Simulation summary

hybrid DFT (HSE06) predicts that a Pt atom occupying a Zr lattice site in ordered Hf0.5Zr0.5O2 (#2) (alloy with ordered site occupancies) (remark: the carriers may be the host's own; a charge may not be stable) has a most positive thermodynamically stable charge state of 2 e. DFT (r2SCAN) gives In_{i} diffusion in MoP (#187) a Bader charge of In in the lowest-energy configuration of 0.17 e, a magnetic moment of the indium atom in the minimum-energy configuration of 0 μ_B, a relaxation volume in the lowest-energy state of 26.7 Å3, a nearest indium-phosphorus separation in the lowest-energy state of 2.53 Å and a nearest indium-molybdenum separation in the lowest-energy state of 2.59 Å. ωB97M-V/C-PCM//B3LYP-D4 gives the cleavage of the Si–O bond in the Al silicate model cluster SiF3-OAl(OH)2(H2O) by aqueous HF in the presence of H3O⁺ (3 extra explicit H2O, [preassociated etchant] = 1 M, associative mechanism) (remark: this method missed its lab check; includes the metal's uptake of water; the metal may hold too few waters; forms with a further bridge, which can be much lower, were left out) a complexation free energy at 25 °C (reactant complex minus separated reactants) of -79.1 kJ mol⁻¹, a ΔG_TS1 relative to the sum of the isolated reactants (Si–F bond making, T = 25 °C) of -54.6 kJ mol⁻¹, a G_rel of the 1st intermediate (adduct, T = 25 °C, referenced to separated reactants) of -73.7 kJ mol⁻¹, a G_rel of the 2nd TS (2 H transfers, T = 25 °C, zero at isolated reactants) of -36.6 kJ mol⁻¹, a second-intermediate free energy referenced to the free reactants (adduct, 25 °C) of -50.1 kJ mol⁻¹ and a ΔG(TS3, Si–O formation) vs. separated reactants at 25 °C of -42.7 kJ mol⁻¹. a mean-field microkinetic model on optB88-vdW//rev-vdW-DF2 (worse than guessing on published processes) gives thermal ALD of CuAl2 on Al/Cu-terminated θ-CuAl2(101) from Cu(hfac)2, then AlH3(N(CH3)3) (doses: 10 Pa for 2 s then 100 Pa for 10 s, with 5 s purges, hfac: hexafluoroacetylacetonate) (remark: this model missed its lab check; the precursor already loosens a ligand as it lands; the model has no sink for the precursor's carbon, so any that stays limits growth; saturation is unsure, as dense layers rebuild the surface; the cycles deposit an excess of the co-reactant's metal, with solid AlF3 favoured; the co-reactant alone keeps depositing its own metal) a net Al growth per cycle at 100 °C of 18 atoms/nm² and a net Cu growth per cycle at 100 °C of 0.00 atoms/nm². r2SCAN+rVV10 gives Ir(100) slab, initially bare, with N surface coverage of 10.2 atoms per square nanometre (A = 1.18 nm² per surface cell) (remark: a rebuilt layer, which a real surface needn't reach) a number of broken back bonds per cell of 21. r2SCAN on r2SCAN+rVV10 geometries gives a surface C atom (bonded to 3 H, and to C of the adsorbate; 1.7 Å above the adsorbate-free surface's top heavy atom) beside reacted butanal (turned into C5H11O (with CH3 from the slab, on Si)) on amorphous SiO2 (OSiMe3: 2.1 nm⁻², OH: 2.1 nm⁻²) (adsorbate coverage of 0.69 per nm²) (remark: one small patch, and a learned potential made the glass; the surface is metastable, as it has a lower form; other products may be lower) a Q_Bader of C (ground state) of 0.06 e and a Bader charge on C in the core-hole state, including the charge of the hole of -1.09 e. DFT (r2SCAN) predicts that Re (#194) (tensile loading in the [10-10] direction, uniaxial stress state) (remark: this method missed its lab check; in r2SCAN the structure is unstable, or nearly so, even before it's strained; earlier instabilities weren't tested) has an ideal tensile strength (first maximum of the true stress) of 47.9 GPa and a normalised ideal strength σ_id/E of 0.100. RPBE gives Ni at the Ir(111)/α-quartz SiO2(0001) coincidence interface with O-terminated SiO2 (one impurity atom per 0.83 nm², near-coincidence match of 13:4 surface cells, in-plane rotation 13.9°, misfit accommodated by straining SiO2 -0.4% and -0.4%) (remark: not checked against measurements; an idealized interface, with no sites tried inside the SiO2; the partner has distorted; may depend strongly on the coverage) a segregation energy at the preferred site with respect to the substitutional position in bulk Ir (negative = exothermic) of -0.78 eV. TASK predicts that an oxygen vacancy (V_O) in the vicinity of the β-Ga2O3(-201)/amorphous SiO2 interface (a-SiO2 side, 3.0 Å from interface 1, site with 2 Si nearest neighbors) (remark: one site in one model; not converged with the cell's size; the same calculation in HSE06 missed its lab check) has a thermodynamic transition level ε(+2/0) relative to the β-Ga2O3 VBM of 2.33 eV. DD-PBE0 on HSE06 geometries predicts that Ta on Si's site in zinc-blende SiGe (F-43m) (an ordered alloy, charge -1, spin 1, about Td symmetry, nucleus: Si with 4 Ge at 2.39 to 2.40 Å, 3.96 Å from the atom with the most spin, mean of 12 alike) (remark: the isotropic part lacks core polarization) has an isotropic ²⁹Si hyperfine parameter A_iso of -28.8 MHz and a ²⁹Si dipolar hyperfine coupling T (A∥ = a_iso + 2T) of -0.73 MHz. r2SCAN+rVV10 gives the band of the O-H stretch of OH bonded to three Ti (4 modes per cell) on TiN(111) capped by a complete O layer occupying the sites the next N layer would take, one O in three bearing H (A_cell = 0.9 nm²) (remark: an idealized termination) an average interatomic distance in the bonds that stretch of 0.963 Å and a Cartesian force constant of the bonded pair projected onto the bond axis of 49.0 eV/Å². r2SCAN on HSE06 geometries gives a Ru atom occupying a Zr lattice site in monoclinic ZrO2 (#14) (charge +1, spin 3/2, about C1 symmetry, nucleus: Zr with 7 O at 2.04 to 2.25 Å, 3.2 Å from the atom with the most spin) (remark: not checked against measurements; the sign means little, as η is near 1) a ⁹¹Zr nuclear quadrupole coupling constant (NQCC) of -19.3 MHz. r2SCAN with HSE06 band edges gives Se on F's site in α-AlF3 (R-3c) (remark: such peaks were too low in GaN; this method missed its lab check on levels) an E_em (radiative h⁺ capture, initial charge -1) of 5.35 eV. rev-vdW-DF2 gives an ordered monolayer of the carboxylic acid C13H10O2 (R-COOH → RCOO* + ½ H2, R = biphenyl-4-yl) on bare Al(111) surface (molecules packed at 3.63 per nm², 1 to a cell) a mean count of surface attachment bonds of 2 per molecule and an average O–Al bond length (molecule–surface) of 1.90 Å. DFT (r2SCAN) predicts that an Al atom occupying an Y lattice site neighboring an Al atom occupying an Y lattice site in cubic Y2O3 (#206) (charge 0, C1 symmetry, local vibrational mode: the 3rd highest of 3, mostly of atoms other than the defect's Al and Al) (remark: the structure may be metastable in r2SCAN; may lie within the host's longitudinal optical band) has a fraction of the mode's kinetic energy on an O atom 1.85 Å from the defect's Al (larger fraction of 2 such atoms) of 0.32, a fractional contribution to the kinetic energy of the mode from one oxygen atom located 1.86 Å from the defect aluminum of 0.18, a fractional contribution to the kinetic energy of the mode from one oxygen atom located 1.82 Å from the defect aluminum of 0.06, a fractional contribution to the mode's kinetic energy from the defect aluminum atom whose nearest oxygen neighbour is further away of 0.05, a fractional contribution to the kinetic energy of the mode from one oxygen atom located 2.04 Å from the defect aluminum of 0.04 and a mode KE fraction on one nearby O of 0.04. hybrid DFT (HSE06) predicts that Ti on Al's site next to Zr on Al's site in wurtzite AlN (P63mc) (in its lowest form at each charge) (remark: not checked against measurements) has a lowest eigenvalue of the elastic dipole tensor in charge state 0 (positive for lattice expansion) of 5.3 eV, a median of the three elastic dipole tensor eigenvalues for the defect with charge 0 (positive when the crystal tends to expand) of 23.5 eV and a largest principal value of the elastic dipole tensor in charge state 0 (positive for lattice expansion) of 23.9 eV. RPBE//r2SCAN+rVV10 gives the removal of one surface atom as NO(g) on O-adsorbed ZrN(100) (θ = 7.2 O/nm², initially adsorbate-free surface) (A = 0.84 nm² per surface cell) (remark: not checked against measurements; a rebuilt layer, which a real surface needn't reach; an upper bound; the slab may be too thin) a lowest removal energy found among the sites, with any ligands supplied by the surface of 7.04 eV. RPBE//rev-vdW-DF2 gives the splitting of adsorbed O2 into 2 adsorbed oxygen atoms on the ruthenium (0001) surface carrying 5.9 CH3 species per square nanometer (lateral cell area: 1.02 nm²) (remark: not checked against measurements; an adsorbed state may be short-lived) a surface reaction energy ΔE, each adsorbate in its own cell of -3.17 eV. DFT (r2SCAN) predicts that an O atom (bonded to 3 In, 1 Ga and 1 Zn; to 1 In, 1 Ga and 1 Zn without the defect; 3.82 Å from the defect) at an O vacancy (charge +2; the missing O was bonded to 1 In, 1 Ga and 1 Zn; nearest metals In at 2.1 Å, Ga at 2.1 Å, Zn at 2.4 Å, In at 3.2 Å and Ga at 3.3 Å) in amorphous In-Ga-Zn oxide (In:Ga:Zn = 3:1:1) (remark: such values missed their lab check; a learned potential made the glass; the sign means little, as η is near 1) has a ¹⁷O QCC (C_Q) of -2.66 MHz and an asymmetry η_Q of the quadrupole coupling tensor of 0.94. r2SCAN+rVV10 predicts that Ba-doped rock-salt SrO (8 Ba replacing Sr in 16 formula units) (P1, one SQS, σ_ij = 0) (remark: not checked against measurements) has an oxygen character of the valence-band-edge states of 0.86, a barium character of the valence-band-edge states of 0.13, a normalized projection of the CBM onto Sr atoms of 0.50 and a normalized projection of the CBM onto Ba atoms of 0.47. DFT (r2SCAN) predicts that an O atom (bonded to 1 In and 2 Ga; 3.68 Å from the defect) at interstitial H (charge -1; as H on metal; nearest metals Ga at 1.6 Å, Ga at 1.7 Å, Ga at 2.7 Å, Ga at 3.1 Å and Ga at 3.1 Å) in amorphous indium gallium oxide with an atomic In:Ga ratio of 1:5 (remark: not checked against measurements; a learned potential made the glass; usually not the lowest form at this charge; without the cell's charged background, about 0.2 eV higher per unit of positive charge; with the core hole its sign may differ) has an initial-state O 1s core-level binding energy shift relative to the O average in the defect-free film of -0.34 eV and an initial-state chemical shift of the O 1s XPS binding energy from the same atom's defect-free value of -0.34 eV. HSE06 ΔSCF on r2SCAN geometries predicts that an O atom (of a hydroxyl; neighbours Ga at 1.93 Å (which has 4 O), In at 2.28 Å (7 O); H at 1.003 Å; 1.0 Å from the defect) at interstitial H (charge -1; as a hydroxyl; nearest metals Ga at 2.4 Å, In at 2.6 Å, Ga at 2.7 Å, Ga at 2.8 Å and Ga at 3.1 Å) in amorphous In-Ga oxide (In:Ga = 1:2) (remark: a learned potential made the glass; metals trap two of the electrons, and in HSE06 such forms are almost never as stable as charge +1; includes a lasting rearrangement of the glass; without the cell's charged background, about 0.2 eV higher per unit of positive charge) has an O 1s core-level binding energy shift relative to the O average in the defect-free film of 0.81 eV. hybrid DFT (HSE06) gives Cu on Zn's site next to Mg on Zn's site in wurtzite ZnO (P63mc) (charge 0, spin 1/2, about C1 symmetry, nucleus: O with 4 Zn at 1.97 to 1.98 Å, 4.94 Å from the atom with the most spin) a ¹⁷O hyperfine coupling (A_xx + A_yy + A_zz)/3 of -1.29 MHz, an anisotropic ¹⁷O hyperfine coupling constant b (A∥ = a + 2b) of -0.56 MHz, an e²qQ/h for ¹⁷O of -0.24 MHz, an asymmetry of the EFG tensor of 0.52, a local spin population from Voronoi analysis of 0.003 electrons and a p-orbital spin population in the atom's PAW sphere of 0.002 electrons. HSE06 on r2SCAN geometries gives Li substituting for Ga at an a-type threading edge dislocation (TED) in GaN (#186) (Burgers vector 1/3⟨11-20⟩, line along [0001], glide plane (1-100), core structure: 8 ring, one defect per 10.4 Å of line) (remark: not checked against measurements) a lowest-formation-energy charge state in the dislocation core, E_F at midgap of -2 e, a lowest-formation-energy charge state in the bulk crystal, E_F at midgap of -2 e, a charge transition level ε(0/-1) at the dislocation core, relative to the bulk VBM of 1.24 eV, a charge transition level ε(-1/-2) at the dislocation core, relative to the bulk VBM of 1.49 eV, a charge transition level ε(+1/0) in the bulk, relative to the VBM of 0.03 eV and a charge transition level ε(0/-1) in the bulk, relative to the VBM of 0.41 eV. PBEsol on r2SCAN+rVV10 geometries gives perovskite BaTiO3 with 6 Sr for Ba and 6 Zr for Ti in 8 formula units (one quasi-random cell, stress-free, space group Cc, pseudocubic axes a ≤ b ≤ c) (remark: not checked against measurements) a mean Born effective charge Z*_aa of O of -2.91 e, an average Z*_bb(O) of -2.91 e and a mean Z*_cc(O) of -2.81 e. r2SCAN ΔSCF gives a metal with a share of the trapped electrons at an O vacancy (charge 0) in amorphous indium gallium oxide with an atomic In:Ga ratio of 2:1 (remark: not checked against measurements; a learned potential made the glass; some sites may ionize in a larger cell; some sites aren't minima in HSE06; some sites include a lasting rearrangement of the glass) a mean shift in In 3d core-electron binding energy (ΔCEBE) across the 19 sites whose first coordination shell is 5 O, measured from the In average in the defect-free film of -0.32 eV. DD-RSH-CAM predicts that Er on Ba's site in tetragonal BaTiO3 (P4mm) (remark: the perfect host is probably unstable at 0 K; this method missed its lab check on levels) has a zero-phonon line energy E_ZPL for capture of a hole by the defect with charge 0 of 3.66 eV, a relaxation energy for hole capture in charge state 0 of 1.09 eV, a mean phonon energy ħω for hole capture at q = 0 of 84 meV, a lower bound on the electron–phonon coupling strength (Huang–Rhys S) for hole capture at defect charge 0 of 13.0, a classical barrier for nonradiative hole capture in charge state 0 of 1.51 eV and an E_em (radiative h⁺ capture, initial charge 0) of 2.57 eV. ωB97M-V//r2SCAN+rVV10 predicts that the reaction H* + H* → H2(g) (recombinative desorption) at two bonded surface atoms (Sc-H and N-H) on otherwise clean (10-10)-oriented GaN surface (lateral cell area of 1.32 nm²) (remark: r2SCAN+rVV10 missed its lab check on barriers) has a ΔE‡ of 1.19 eV, a reverse reaction barrier relative to the adsorbed product state of 0.36 eV and an overall energy barrier including desorption (largest rise from any state to a later one) of 1.19 eV. DFT (r2SCAN) predicts that an In atom (bonded to 5 O; 3.59 Å from the defect) at an O vacancy (charge 0; the missing O was bonded to 1 In and 2 Ga; nearest metals Ga at 1.5 Å, Ga at 1.7 Å, In at 2.7 Å, Ga at 3.3 Å and Zn at 3.6 Å) in amorphous mixed oxide of indium, gallium and zinc in the atomic proportions 3:2:1 (remark: not checked against measurements; a learned potential made the glass; with the core hole its sign may differ) has an initial-state In 1s core-level binding energy shift relative to the In average in the defect-free film of 0.11 eV and an initial-state chemical shift of the In 1s XPS binding energy from the same atom's defect-free value of -0.02 eV. ωB97M-V/SMD//B3LYP-D4 with no outer waters gives the aqueous conversion of [Co(SO4)2(H2O)4]⁻ (octahedral, singlet, ligand bound by 2 sulfuryl O) to [Co(SO4)2(H2O)3]⁻ (octahedral, singlet, ligand bound by 3 sulfuryl O) (balanced by liquid water; ligand, in any protonation state: sulfate) (remark: not checked against measurements) a standard ΔG at 25 °C of 2.4 kJ mol⁻¹. r2SCAN ΔSCF on r2SCAN+rVV10 geometries predicts that a surface Co atom (bonded to 9 Co, and to N and 2 Si of the adsorbate; level with the adsorbate-free surface's top heavy atom) beside intact adsorbed trisilylamine on clean Co(0001) surface (adsorbate coverage of 1.19 per nm²) (remark: its lab check passed, but had no case like this; at best metastable, as a reacted form is lower; about the mean of a spin-split line) has a ΔBE(Co 2p3/2) vs. the substrate peak of 0.04 eV, a Co 2p3/2 BE shift from the substrate line (initial-state part only) of 0.08 eV and a Co 2p3/2 XPS shift due to final-state effects, measured from the substrate's own peak of -0.04 eV. PBE0-D3(BJ) on r2SCAN+rVV10 geometries gives the reaction Si-N + H2S → Si-SH + H-N of one molecule with one Si-N bond in amorphous Si40O40N18C10H14 cell representing SiOCN with 11 at.% H (at one 1.74 Å bond picked for a low transition state, with the attacked Si bonded to 1 O, 1 N and 2 C, and the leaving N to 1 H and 2 Si at angles of 113° and 121° to the bond) (remark: the same calculation in r2SCAN+rVV10 missed its lab check on reaction energies; the glass is a bond-switching model; the attacked bond doesn't fully break) a net reaction energy E_rxn (reference: molecule in vacuum and empty glass matrix, negative values favorable) of 0.11 eV.